DFT results

Q: What does LDA give for Ni6PtCoSi8 [Pm] (-3% biaxial strain parallel to (001))?
A: The DOS within ~0.4 eV of EF is 0.271 states/eV per atom.

Q: What does HSE06 give for Al3NiRhPt [I4/mmm]?
A: The DOS within ~0.4 eV of EF is 0.269 states/eV per atom.

Task: estimate the WC result for IrNb7 [R-3m].
Answer: DOS within ~0.4 eV of EF 0.846 states/eV per atom

Task: estimate the BEEF-vdW result for Re2Nb2S5Te3 [P3m1] (-1% biaxial strain parallel to (0001)).
Answer: DOS within ~0.4 eV of EF 0.765 states/eV per atom, strain energy 1.494 meV per atom and mean in-plane stress σ∥ (positive = tensile) -1.087 GPa

Q: What does r2SCAN give for InCo6Fe5 [Immm] (+0.8% biaxial strain parallel to (001))?
A: The DOS within ~0.4 eV of EF is 0.261 states/eV per atom, the spin polarization near the Fermi level is 11.75 %, the maximum atom-resolved spin moment is 3.118 Bohr magnetons, the strain energy is 1.905 meV per atom and the mean in-plane stress σ∥ (positive = tensile) is 3.122 GPa.

Q: What does PBEsol give for Ag2CuSn9 [C2/m]?
A: The DOS within ~0.4 eV of EF is 0.457 states/eV per atom.

Q: What does PBEsol give for FeNi8Au2 [C2/m]?
A: The DOS within ~0.4 eV of EF is 1.162 states/eV per atom, the spin polarization near the Fermi level is -54.51 % and the maximum atom-resolved spin moment is 2.799 Bohr magnetons.

Task: estimate the optB88-vdW result for AlNi6Ti5 [Immm].
Answer: DOS within ~0.4 eV of EF 1.164 states/eV per atom

Task: estimate the r2SCAN result for Au9CoAg2 [C2/m].
Answer: DOS within ~0.4 eV of EF 0.301 states/eV per atom, spin polarization near the Fermi level -14.96 % and maximum atom-resolved spin moment 1.933 Bohr magnetons

Q: What does PBEsol give for Ag3AsO4 [P-43n]?
A: The DOS within ~0.4 eV of EF is 0.313 states/eV per atom.

Q: What does PBEsol give for PbSn2HgTe4 [P2/m]?
A: The DOS within ~0.4 eV of EF is 0.361 states/eV per atom.

Q: What does HSE06 give for PdNi3Nb8 [C2/m]?
A: The DOS within ~0.4 eV of EF is 0.627 states/eV per atom.

Task: estimate the r2SCAN result for Pt7PdW2Mo2 [Pmm2].
Answer: DOS within ~0.4 eV of EF 0.539 states/eV per atom

Task: estimate the r2SCAN result for Ti2CaO4 [Cmcm] ([100]–[001] shear strain: +1.5%).
Answer: DOS within ~0.4 eV of EF 0.425 states/eV per atom, strain energy 0.773 meV per atom and shearing stress (τ) 1.517 GPa

Q: What does r2SCAN give for Co2ZrSi3 [I4/mmm]?
A: The DOS within ~0.4 eV of EF is 0.507 states/eV per atom.

Task: estimate the r2SCAN result for ZrHfSc6Mg4 [I4/mmm] (+1% biaxial strain parallel to (001)).
Answer: DOS within ~0.4 eV of EF 1.004 states/eV per atom, strain energy 0.631 meV per atom and mean in-plane stress σ∥ (positive = tensile) 0.559 GPa

Q: What does r2SCAN give for W2ZrNbC4 [Imma] (62% unlike-species pairs, Imma ordering)?
A: The DOS within ~0.4 eV of EF is 0.376 states/eV per atom and the energy difference ΔE with respect to the P2/m ordered configuration is 57.33 meV per atom.

Task: estimate the r2SCAN result for Ga4GeSe3 [P2/c].
Answer: DOS within ~0.4 eV of EF 0.239 states/eV per atom

Task: estimate the PBEsol+SOC result for HfNi6Ge6 [P6/mmm].
Answer: DOS within ~0.4 eV of EF 0.584 states/eV per atom

Task: estimate the r2SCAN result for Pt3Pd3Cr2 [Fmmm] (remark: not the ground state).
Answer: DOS within ~0.4 eV of EF 1.220 states/eV per atom and maximum atom-resolved spin moment 3.411 Bohr magnetons

Q: What does TM give for Al4In2N3As3 [P3m1] (fixed Ga2Al4N3As3 cell)?
A: The DOS within ~0.4 eV of EF is 0.095 states/eV per atom.

Q: What does PBEsol give for PtV2Nb2 [Pm] (55% unlike-species pairs, Pm ordering)?
A: The DOS within ~0.4 eV of EF is 1.122 states/eV per atom and the energy difference ΔE with respect to the P2/m ordered configuration is 9.478 meV per atom.

Q: What does PBEsol give for YZnAl [P63/mmc] (on the lattice of YZnSn)?
A: The DOS within ~0.4 eV of EF is 0.640 states/eV per atom.

Q: What does optB88-vdW give for W3TaSe8 [Pmm2]?
A: The DOS within ~0.4 eV of EF is 0.283 states/eV per atom.

Q: What does LAK give for Zr7HfC4P [R3m]?
A: The DOS within ~0.4 eV of EF is 0.347 states/eV per atom.

Q: What does r2SCAN-L give for Al3IrTa2 [P6_3/mmc] (at p = 8 GPa)?
A: The DOS within ~0.4 eV of EF is 0.505 states/eV per atom.

Q: What does PBEsol give for CoIr9Ru2 [P4/mmm] (-0.5% biaxial strain parallel to (100))?
A: The DOS within ~0.4 eV of EF is 0.983 states/eV per atom, the spin polarization near the Fermi level is -0.43 %, the strain energy is 1.473 meV per atom and the mean in-plane stress σ∥ (positive = tensile) is -3.422 GPa.

Q: What does optB88-vdW give for Sn6GeC5 [P3m1]?
A: The DOS within ~0.4 eV of EF is 0.305 states/eV per atom.

Task: estimate the r2SCAN+rVV10 result for MoVB2 [Cc].
Answer: DOS within ~0.4 eV of EF 0.432 states/eV per atom

Q: What does HISS give for Pb7Nb10 [P-31m] (-1.6% biaxial strain parallel to (0001))?
A: The DOS within ~0.4 eV of EF is 0.448 states/eV per atom, the strain energy is 8.098 meV per atom and the mean in-plane stress σ∥ (positive = tensile) is -3.967 GPa.

Q: What does OFR2 give for Ti8CoIr [P21/m]?
A: The DOS within ~0.4 eV of EF is 1.262 states/eV per atom.

Task: estimate the HISS result for PuB6 [P4/mmm].
Answer: DOS within ~0.4 eV of EF 0.149 states/eV per atom and maximum atom-resolved spin moment 5.292 Bohr magnetons